According to SevenNet-l3i5 (machine-learned potential), Zr2TiVC4 in Pmmm has a softest optical mode frequency at q = 0 (negative if unstable) of -26.84 cm-1. At the GGA-PBE level, ScAlGa2N4 in R3m shows a softest optical mode frequency at q = 0 (negative if unstable) of 110.6 cm-1, an average high-frequency dielectric constant of 8.280 and a mean long-wavelength refractive index of 2.877. At the CHGNet 0.3.0 (machine-learned potential) level, K2WCuF6 in Fm-3m shows a softest optical mode frequency at q = 0 (negative if unstable) of -100.5 cm-1. According to rev-vdW-DF2, cinnabar mercury telluride (2 GPa) has a softest optical mode frequency at q = 0 (negative if unstable) of 28.38 cm-1.